{"formula": "C1 F2 In2", "sg": "P-3m1", "xc": "DFT (PBEsol)", "incompressibility [GPa]": 114}
{"formula": "Ba2 O6 Rh1 V1", "sg": "Fm-3m", "xc": "PET-OMAD-S (machine-learned potential)", "incompressibility [GPa]": 177}
{"formula": "SrFe2O6", "sg": "P-31m", "xc": "DFT (PBEsol)", "remark": "not the ground state", "incompressibility [GPa]": 114}
{"formula": "O1 Ti1 Y3", "sg": "Pm-3m", "xc": "DFT (PBEsol)", "incompressibility [GPa]": 71}
{"formula": "ScTaO4", "sg": "P21/c", "xc": "PET-MAD-S 1.6+D3(BJ) (machine-learned potential)", "incompressibility [GPa]": 203}
{"formula": "palladium monosilicide", "sg": "P4/nmm", "xc": "r2SCAN meta-GGA", "incompressibility [GPa]": 164}
{"formula": "Au1 Ba1 Zn3", "sg": "I4mm", "xc": "PET-MAD-S 1.6 (machine-learned potential)", "incompressibility [GPa]": 54}
{"formula": "IrCuZnAl", "sg": "I-4m2", "xc": "HSE06 hybrid DFT", "incompressibility [GPa]": 169}
{"formula": "Al1 Hf1 Zr2", "sg": "P4/mmm", "xc": "SevenNet-l3i5 (machine-learned potential)", "incompressibility [GPa]": 104}
{"formula": "Al1 As2 In5 P4", "sg": "P3m1", "xc": "PET-OMat-S (machine-learned potential)", "incompressibility [GPa]": 57}
{"formula": "Mg1 Pd1 Pt1 Ti1", "sg": "F-43m", "xc": "EAM (force field)", "incompressibility [GPa]": 154}
{"formula": "Cl1 I1 Na1", "sg": "P1", "xc": "HISS", "incompressibility [GPa]": 10}